Calculated properties

ordered Sn<sub>0.5</sub>Ge<sub>0.5</sub>Te (R3m) by r²SCAN+rVV10 -> bulk modulus 27 GPa
Ni<sub>3</sub>Ta<sub>2</sub>S<sub>8</sub> (Pbam) by r²SCAN -> bulk modulus 37 GPa
PtPdSr<sub>2</sub> (P2<sub>1</sub>/m) by r²SCAN -> bulk modulus 49 GPa
HgAg<sub>2</sub>GeSe<sub>2</sub>S<sub>2</sub> (C2) by r²SCAN+rVV10 -> bulk modulus 41 GPa